| crystal | space group | system | functional | remark | formation enthalpy [eV] |
|---|---|---|---|---|---|
| Zr4TaNb3N8 | Amm2 | neutral Nb vacancy (site 1 of 3), 32-atom cell, from the pure elements | hybrid DFT (HSE06) | doubtful: it includes the strain energy of another functional's geometry | 2.2 |